monoclinic cobalt monogermanide (space group C2/m, monoclinic) / r²SCAN / volumetric mass density 8.43 g/cm^3 / decomposition energy (negative if stable) 58 meV/atom / energy of cohesion 4.35 eV/atom / DOS(EF) 0.48 per eV per atom; vs measured: density = 8.24 g/cm³ (Ni3Sn4 type, pycnometric)
lanthanum gadolinium oxide (La3GdO6) (space group Ia-3, cubic) / r²SCAN / volumetric mass density 6.27 g/cm^3 / decomposition energy (negative if stable) 15 meV/atom / energy of cohesion 6.96 eV/atom
gadolinium telluride (Gd5Te7) (space group C2/m, monoclinic) / r²SCAN / volumetric mass density 6.61 g/cm^3 / decomposition energy (negative if stable) 1 meV/atom / energy of cohesion 4.65 eV/atom
Ce5Sb4As (space group I4/mmm, tetragonal) / r2SCAN+rVV10 / volumetric mass density 6.46 g/cm^3 / decomposition energy (negative if stable) 24 meV/atom / energy of cohesion 5.01 eV/atom / DOS(EF) 0.55 per eV per atom
Ca-Rh-Zn compound Ca2RhZn6 (space group R-3m, rhombohedral) / r²SCAN / volumetric mass density 6.01 g/cm^3 / decomposition energy (negative if stable) 30 meV/atom / energy of cohesion 2.39 eV/atom / DOS(EF) 0.44 per eV per atom
sulfur tetrafluoride (space group P212121, orthorhombic) / r2SCAN+rVV10 / volumetric mass density 2.59 g/cm^3 / decomposition energy (negative if stable) 52 meV/atom / energy of cohesion 3.10 eV/atom
thorium oxysulfide (space group P4/nmm, tetragonal) / r²SCAN / volumetric mass density 8.68 g/cm^3 / decomposition energy (negative if stable) -103 meV/atom / energy of cohesion 7.27 eV/atom; vs measured: density = 8.78 g/cm³ (PbFCl type, X-ray density)
Ba-Ca-Mg compound Ba2Ca3Mg2 (space group I4/mmm, tetragonal) / r2SCAN+rVV10 / volumetric mass density 2.51 g/cm^3 / decomposition energy (negative if stable) 25 meV/atom / energy of cohesion 2.14 eV/atom / DOS(EF) 0.87 per eV per atom